reaction MoH2Cp2* → MoHCp2* + H* on Mo(110) precovered with 1.1 (Cp) per nm², lateral cell area: 1.75 nm² | harmonic transition-state theory on r²SCAN+rVV10//rev-vdW-DF2 (remark: the same calculation in rev-vdW-DF2 missed its lab check on clean surfaces' barriers; it may split as it lands; the barrier may be far too high, as the path may not begin at the reactant's lowest pose; only an estimate, as no saddle converged; may be too fast, as any rise to the separated fragments isn't counted) | log10 of the forward rate constant in s⁻¹ (200 °C) 9.4 | log10 of the forward rate constant in s⁻¹ (300 °C) 10.2 | log10 of the forward rate constant in s⁻¹ (400 °C) 10.8
surface reaction CH3NC(CH3)O* + O* ⟶ CH3C(O)NCH2* + OH* on the Ru(0001) slab | harmonic transition-state theory on RPBE//rev-vdW-DF2 | log10 of the forward rate constant in s⁻¹ (200 °C, per site at unit coverages) -2.3 | log10 of the forward rate constant in s⁻¹ (300 °C, per site at unit coverages) 0.3 | log10 of the forward rate constant in s⁻¹ (400 °C, per site at unit coverages) 2.2 | log10 of the backward rate constant in s⁻¹ (300 °C, per site at unit coverages) 4.2